DFT results

When tetragonal niobium oxytribromide (NbOBr$_3$) [P-42$_1$m] is calculated with r2SCAN+rVV10, the density ρ is 4.45 g/cm^3, the energy relative to the most stable decomposition products is -14 meV per atom and the atomisation energy per atom is 4.38 eV atom⁻¹.
When hexagonal lithium lutetium antimonide (LiLu$_2$Sb$_3$) [P6$_3$/mmc] is calculated with r2SCAN+rVV10, the density ρ is 7.52 g/cm^3, the energy relative to the most stable decomposition products is 87 meV per atom, the atomisation energy per atom is 4.09 eV atom⁻¹ and the DOS at E$_F$ is 0.15 per eV per atom.
When orthorhombic V$_2$SbTe [Pmm2] is calculated with DFT (PBEsol), the density ρ is 7.22 g/cm^3 and the DOS at E$_F$ is 0.70 per eV per atom.
We ran r2SCAN+rVV10 on monoclinic Tl$_2$AgSbS$_4$ [Cc] and found that its density ρ is 5.90 g/cm^3 and its atomisation energy per atom is 3.15 eV atom⁻¹.
When orthorhombic rubidium manganese iron sulfide (RbMnFeS$_3$) [Pnna] is calculated with DFT (r2SCAN), the density ρ is 3.24 g/cm^3, the energy relative to the most stable decomposition products is 34 meV per atom and the atomisation energy per atom is 3.96 eV atom⁻¹.
We ran DFT (r2SCAN) on Li2ZnO2 [P-4m2] and found that its density ρ is 3.93 g/cm^3, its energy relative to the most stable decomposition products is 90 meV per atom and its atomisation energy per atom is 3.84 eV atom⁻¹.
When monoclinic tantalum platinum silicide (Ta$_4$Pt$_5$Si$_3$) [Pm] is calculated with DFT (PBE), the density ρ is 15.61 g/cm^3, the energy relative to the most stable decomposition products is 73 meV per atom, the atomisation energy per atom is 6.80 eV atom⁻¹ and the DOS at E$_F$ is 0.43 per eV per atom.
We ran r2SCAN+rVV10 on trigonal gadolinium yttrium phosphide (Gd$_2$Y$_3$P$_4$) [P-3m1] and found that its density ρ is 5.33 g/cm^3, its energy relative to the most stable decomposition products is -1 meV per atom, its atomisation energy per atom is 5.64 eV atom⁻¹ and its DOS at E$_F$ is 0.15 per eV per atom.
We ran DFT (r2SCAN) on tetragonal calcium magnesium rhodium hydride (CaMgRhH$_5$) [P4$_2$mc] and found that its density ρ is 3.41 g/cm^3, its energy relative to the most stable decomposition products is 31 meV per atom and its atomisation energy per atom is 3.12 eV atom⁻¹.
When monoclinic cesium gold fluoride (Cs$_4$Au$_3$F$_{13}$) [C2/m] is calculated with DFT (r2SCAN), the density ρ is 5.65 g/cm^3, the energy relative to the most stable decomposition products is 29 meV per atom and the atomisation energy per atom is 3.25 eV atom⁻¹.
When EuMgSi [Pnma] is calculated with DFT (PBE), the density ρ is 4.78 g/cm^3, the energy relative to the most stable decomposition products is -49 meV per atom, the atomisation energy per atom is 3.14 eV atom⁻¹ and the DOS at E$_F$ is 0.62 per eV per atom.
We ran r2SCAN+U+rVV10 on AgMnBr4 [P21/c] and found that its density ρ is 4.97 g/cm^3 and its energy relative to the most stable decomposition products is 23 meV per atom.
We ran r2SCAN+D4 on tetragonal ytterbium iridium hydride (YbIrH$_7$) [P-4] and found that its density ρ is 6.78 g/cm^3.
When Cs2Al4O7 [C2/m] is calculated with DFT (r2SCAN), the density ρ is 3.90 g/cm^3 and the atomisation energy per atom is 5.68 eV atom⁻¹.
When monoclinic BiMgO$_2$Br [P2$_1$/m] is calculated with DFT (r2SCAN), the density ρ is 5.82 g/cm^3, the energy relative to the most stable decomposition products is 80 meV per atom and the atomisation energy per atom is 4.06 eV atom⁻¹.
We ran DFT (PBE) on ScTiC2 [R-3m] and found that its density ρ is 4.27 g/cm^3, its energy relative to the most stable decomposition products is 143 meV per atom, its atomisation energy per atom is 6.78 eV atom⁻¹ and its DOS at E$_F$ is 0.45 per eV per atom.